When S_O (4-fold site) in SrAuO2 (No. 12) (1/12 substitution) is calculated with HSE06 hybrid DFT, the lattice parameter a is 7.151 Å, the unit-cell parameter b is 10.06 Å, the c lattice constant is 3.653 Å, the average distance from the impurity site to the 2 nearest atoms is 2.272 Å and the lattice volume change on a per-atom basis is 3.636 %.